{"compound": "zinc-blende GaP", "space_group": "F-43m", "system": "Cd on Ga's site next to interstitial H, charge -1, spin 1/2, about C3v symmetry, nucleus: P with 3 Ga at 2.32 to 2.33 Å and 1 Cd at 2.50 Å, 5.6 Å from the atom with the most spin, mean of 3 alike", "method": "DD-PBE0 on HSE06 geometries", "remark": "this charge is never the stable one; the isotropic part lacks core polarization", "A_iso(³¹P) [MHz]": 46.9, "³¹P dipolar HFC A_dip (A∥ = A_iso + 2A_dip) [MHz]": 4.51}